Simulation summary

crystal  space group  system  method  remark  surface energy [J/m2]  measured
Ag2CuIn  P3m1  (11-20) surface, 7.4 Å film  DFT-r2SCAN  doubtful: it includes the strain energy of another functional's geometry  0.59  -
trigonal tellurium  -  (0001) surface, 10.0 Å thick film  DFT-r2SCAN  doubtful: it includes the strain energy of another functional's geometry  0.38  -
B₄Fe₂Mo  #71  (001) surface, 6.3 Å thick film  DFT-PBEsol  -  2.77  -
monoclinic hafnia  -  (001) surface, 5.2 Å thick film  MS2  doubtful: it includes the strain energy of another functional's geometry  1.41  -
palladium  #225  (110) surface, 11.0 Å thick film  PET-OMAD-S (machine-learned potential)  -  1.91  Pd (fcc, Fm-3m): mean surface energy = 2.1 J/m²
AsGa₃Sb₂  #156  (112̄0) surface, 4.3 Å thick film  DFT-PBE  -  0.36  -
GeSi2N4  P21/m  (010) surface, 4.5 Å film  PET-OMat-S+D3(BJ) (machine-learned potential)  -  2.84  -
ordered Hf₀.₅Ti₀.₅O₂  #13  (001) surface, 7.7 Å thick film  MACE-MPA-0+D3(BJ) (machine-learned potential)  -  1.32  -
GeNiPdSi  #26  (010) surface, 12.1 Å thick film  DFT-PBEsol  doubtful: it includes the strain energy of another functional's geometry  1.76  -
rocksalt scandium nitride  -  (001) surface, 13.5 Å thick film  DFT-PBEsol  doubtful: it includes the strain energy of another functional's geometry  1.40  -
zinc-blende GaSb  F-43m  (110) surface, 17.1 Å film  DFT-r2SCAN  -  0.56  -
rock-salt ZrC  Fm-3m  (001) surface, 14.1 Å film  DFT-r2SCAN  doubtful: it includes the strain energy of another functional's geometry  1.71  ZrC (Fm-3m): mean surface energy = 0.9 J/m²
InGaAsBi  R3m  (11-20) surface, 6.6 Å film  DFT-r2SCAN  -  0.49  -
CsCl-type OsTi  -  (110) surface, 10.8 Å thick film  PET-OMAD-S (machine-learned potential)  -  2.91  -
cuprostibite (dicopper antimonide)  -  (100) surface, 9.9 Å thick film  PET-MAD-S 1.6 (machine-learned potential)  -  0.93  -
zincblende indium antimonide  -  (110) surface, 6.9 Å thick film  DFT-PBE  -  0.40  -
CoGeNiSi  #26  (010) surface, 17.5 Å thick film  vdW-DF2  doubtful: it includes the strain energy of another functional's geometry  1.53  -
epsilon-FeSi-type nickel monosilicide  -  (001) surface, 8.9 Å thick film  DFT-PBEsol  -  1.09  -
VW2Si6  Immm  (001) surface, 14.3 Å film  MACE-MPA-0 (machine-learned potential)  -  2.55  -
CHf₂N  #12  (010) surface, 4.9 Å thick film  DFT-r2SCAN  doubtful: it includes the strain energy of another functional's geometry  3.64  -
PbSeSnTe  #160  (112̄0) surface, 8.7 Å thick film  DFT-r2SCAN  doubtful: it includes the strain energy of another functional's geometry  0.23  -
LaSi2NbO8  I-4m2  (100) surface, 3.4 Å film  DFT-PBE  doubtful: it includes the strain energy of another functional's geometry  0.72  -
Ca₂F₆Sr  #71  (110) surface, 9.8 Å thick film  PBE+D3(BJ)  doubtful: it includes the strain energy of another functional's geometry  0.52  -
TiW7  Cmmm  (010) surface, 8.9 Å film  DFT-PBEsol  -  3.38  -
titanium monoxide  #189  (101̄0) surface, 16.0 Å thick film  MACE-MPA-0 (machine-learned potential)  -  1.14  -
C₂NbTi  #166  (112̄0) surface, 6.2 Å thick film  DFT-r2SCAN  -  3.56  -
WVO4  Cmmm  (010) surface, 10.1 Å film  PET-OMAD-S (machine-learned potential)  -  1.09  -
AsAuGaP  #160  (112̄0) surface, 3.9 Å thick film  DFT-PBE  -  0.44  -
lutetium tantalate  #7  (010) surface, 10.1 Å thick film  revPBE  doubtful: it includes the strain energy of another functional's geometry  0.23  -
Al₂Ge₂La  #164  (112̄0) surface, 6.5 Å thick film  DFT-PBEsol  doubtful: it includes the strain energy of another functional's geometry  0.97  -
MgCd3O4  Amm2  (010) surface, 13.0 Å film  r²SCAN+D3(BJ)  doubtful: it includes the strain energy of another functional's geometry  1.00  -
tetragonal lanthanum vanadate  -  (110) surface, 7.9 Å thick film  DFT-PBEsol  -  0.68  -